First-principles data

Task: estimate the r²SCAN result for La at the Σ5 symmetric tilt grain boundary with [001] tilt axis and (310) GB plane in bcc Mo (one segregated atom for every 0.78 nm² of boundary) (remark: only its sign was checked against measurements).
Answer: Δ(2γ_int) per solute atom in the Rice-Wang model, solute at its most stable site on either fracture surface (negative = embrittling) -3.65 eV and change in ideal work of separation per area, solute in its most stable free-surface site on either side -0.75 J m⁻²

Task: estimate the PBEsol result for Hf at the fcc Cu Σ9 (221)[11̄0] symmetric tilt GB (one segregated atom for every 0.77 nm² of boundary) (remark: only its sign in r2SCAN was checked against measurements).
Answer: Rice-Wang change in work of separation per solute atom, solute left in its as-cleaved position (negative if embrittling) 0.62 eV